## stannous sulfide [P212121, orthorhombic], (001) face, film 8.3 angstroms in thickness
DFT-r2SCAN results
remark: doubtful: the cells may differ in a second way, such as a distortion that only some of them made, so their differences needn't come from the stated change
E_vac − E_VBM: 5.13 eV
measured: SnS (Pnma): ionisation energy 4.71 eV (single crystal, 300 K, XPS)

## PbClI [P3m1], sheet, 4 layers
rev-vdW-DF2 results
calculated electronic band gap: 2.15 eV